{"compound": "gaseous Mo(cod)(CO)4", "system": "name: tetracarbonyl(1,5-cyclooctadiene)molybdenum", "method": "binary-encounter-Bethe (BEB) theory on Hartree-Fock orbitals with an ωB97M-V threshold", "remark": "not checked against measurements; Hartree-Fock's electronic state may differ from DFT's", "k_ion (Maxwellian electrons, k_BT = 2 eV) [m³/s]": 1.5e-15, "k_ion (Maxwellian electrons, k_BT = 3 eV) [m³/s]": 8.6e-15, "k_ion (Maxwellian electrons, k_BT = 5 eV) [m³/s]": 4.6e-14, "k_ion (Maxwellian electrons, k_BT = 10 eV) [m³/s]": 2.2e-13}
{"compound": "OH-terminated amorphous SiO2 (4.1 OH nm⁻²)", "system": "reaction SiMe3(NHSiMe3) → hmds* + H* (by N-H scission, opening one of the surface's Si-O bonds; SiMe3(NHSiMe3) = hexamethyldisilazane), in-plane cell area 1.45 nm²", "method": "rev-vdW-DF2//r2SCAN+rVV10", "remark": "r2SCAN+rVV10 missed its lab check on barriers; one patch of a glass that a learned potential made; the adsorbed and transition states count from slightly different forms of the surface; the slab has a lower form", "activation energy E_a referenced to the adsorbed state [eV]": 1.20}
{"compound": "aqueous cleavage of the Si-O bond of Si(OSi(OH)3)(OH)2-OSi(OH)3 (a cluster model of SiO2) by HF", "system": "3 additional explicit H₂O, etchant at 1 mol L⁻¹, associative reaction path", "method": "r2SCAN-D4/SMD//B3LYP-D4", "remark": "this method missed its lab check", "G(product complex) − G(separated reactants) at 25 °C [kJ/mol]": -7.6}
{"compound": "the gas-phase dissociative ionization e⁻ + BMe2I → BMeI + CH3⁺ + 2 e⁻", "method": "CCSD(T)//ωB97X-D3(BJ)", "remark": "not checked against measurements", "thermodynamic threshold (T = 0 K) [eV]": 14.20}